Calculated properties

[r²SCAN+rVV10 shifted to the HSE06 gap] C32H28CuN4O8 (#2): calculated absorption onset relative to the band gap = 0.38 eV, absorption threshold for vertical transitions at α = 10 μm⁻¹ = 2.51 eV, α_dir(589 nm) = 0.00 per μm, maximum theoretical PV efficiency for a 0.5-micrometer-thick absorber (direct absorption only) = 11.2 %
[r²SCAN+rVV10 shifted to the HSE06 gap] Ac2NTeF (#119): calculated absorption onset relative to the band gap = 0.40 eV, absorption threshold for vertical transitions at α = 10 μm⁻¹ = 3.41 eV, α_dir(589 nm) = 0.00 per μm, maximum theoretical PV efficiency for a 0.5-micrometer-thick absorber (direct absorption only) = 6.3 %
[r²SCAN+rVV10 shifted to the HSE06 gap] FrAgAu2S2 (C2/m): calculated absorption onset relative to the band gap = 0.29 eV, absorption threshold for vertical transitions at α = 10 μm⁻¹ = 3.32 eV, α_dir(589 nm) = 0.00 per μm, maximum theoretical PV efficiency for a 0.5-micrometer-thick absorber (direct absorption only) = 8.8 %
[r²SCAN+rVV10 shifted to the HSE06 gap] YInSeS (#160): calculated absorption onset relative to the band gap = 1.20 eV, absorption threshold for vertical transitions at α = 10 μm⁻¹ = 2.64 eV, α_dir(589 nm) = 0.00 per μm, maximum theoretical PV efficiency for a 0.5-micrometer-thick absorber (direct absorption only) = 4.7 %
[r²SCAN+rVV10 shifted to the HSE06 gap] Bi4VTe7 (#164): calculated absorption onset relative to the band gap = 0.07 eV, absorption threshold for vertical transitions at α = 10 μm⁻¹ = 1.48 eV, α_dir(589 nm) = 37 per μm, maximum theoretical PV efficiency for a 0.5-micrometer-thick absorber (direct absorption only) = 28.7 %
[r²SCAN+rVV10 shifted to the HSE06 gap] ZnInAlTe2Se2 (C2): calculated absorption onset relative to the band gap = 0.24 eV, absorption threshold for vertical transitions at α = 10 μm⁻¹ = 2.57 eV, α_dir(589 nm) = 0.98 per μm, maximum theoretical PV efficiency for a 0.5-micrometer-thick absorber (direct absorption only) = 19.8 %
[r²SCAN+U shifted to the HSE06 gap] V5W(PO4)6 (P1): calculated absorption onset relative to the band gap = 0.01 eV, absorption threshold for vertical transitions at α = 10 μm⁻¹ = 3.63 eV, α_dir(589 nm) = 0.019 per μm, maximum theoretical PV efficiency for a 0.5-micrometer-thick absorber (direct absorption only) = 19.1 %
[r²SCAN shifted to the HSE06 gap] LiYOTe (#129): calculated absorption onset relative to the band gap = 1.44 eV, absorption threshold for vertical transitions at α = 10 μm⁻¹ = 3.94 eV, α_dir(589 nm) = 0.00 per μm, maximum theoretical PV efficiency for a 0.5-micrometer-thick absorber (direct absorption only) = 0.4 %
[r²SCAN shifted to the HSE06 gap] BaAgCrSe3 (#11): calculated absorption onset relative to the band gap = 0.24 eV, absorption threshold for vertical transitions at α = 10 μm⁻¹ = 2.08 eV, α_dir(589 nm) = 12 per μm, maximum theoretical PV efficiency for a 0.5-micrometer-thick absorber (direct absorption only) = 25.8 %
[r²SCAN+rVV10 shifted to the HSE06 gap] Pu2OBr3 (#12): calculated absorption onset relative to the band gap = 0.02 eV, absorption threshold for vertical transitions at α = 10 μm⁻¹ = 1.01 eV, α_dir(589 nm) = 3.9 per μm, maximum theoretical PV efficiency for a 0.5-micrometer-thick absorber (direct absorption only) = 30.0 %
[r²SCAN+rVV10 shifted to the HSE06 gap] Ca2CdAsP (Cmc21): calculated absorption onset relative to the band gap = 0.19 eV, absorption threshold for vertical transitions at α = 10 μm⁻¹ = 2.43 eV, α_dir(589 nm) = 1.6 per μm, maximum theoretical PV efficiency for a 0.5-micrometer-thick absorber (direct absorption only) = 20.1 %
[r²SCAN+rVV10 shifted to the HSE06 gap] Cs2GdHoSe4 (P-3m1) (remark: 4f levels left out): calculated absorption onset relative to the band gap = 0.58 eV, absorption threshold for vertical transitions at α = 10 μm⁻¹ = 3.41 eV, α_dir(589 nm) = 0.00 per μm, maximum theoretical PV efficiency for a 0.5-micrometer-thick absorber (direct absorption only) = 3.7 %
[r²SCAN shifted to the HSE06 gap] Fr2NaMnH6 (#164): calculated absorption onset relative to the band gap = 0.10 eV, absorption threshold for vertical transitions at α = 10 μm⁻¹ = 5.56 eV, α_dir(589 nm) = 0.00 per μm, maximum theoretical PV efficiency for a 0.5-micrometer-thick absorber (direct absorption only) = 8.5 %
[r²SCAN+rVV10 shifted to the HSE06 gap] Na2AsTe2 (#19): calculated absorption onset relative to the band gap = 0.04 eV, absorption threshold for vertical transitions at α = 10 μm⁻¹ = 2.12 eV, α_dir(589 nm) = 9.8 per μm, maximum theoretical PV efficiency for a 0.5-micrometer-thick absorber (direct absorption only) = 27.0 %
[r²SCAN shifted to the HSE06 gap + SOC] RaPoI (Immm): calculated absorption onset relative to the band gap = 0.90 eV, absorption threshold for vertical transitions at α = 10 μm⁻¹ = 1.72 eV, maximum theoretical PV efficiency for a 0.5-micrometer-thick absorber (direct absorption only) = 9.3 %
[r²SCAN+rVV10 shifted to the HSE06 gap] In2SiTe6 (#15): calculated absorption onset relative to the band gap = 0.18 eV, absorption threshold for vertical transitions at α = 10 μm⁻¹ = 1.68 eV, α_dir(589 nm) = 26 per μm, maximum theoretical PV efficiency for a 0.5-micrometer-thick absorber (direct absorption only) = 27.5 %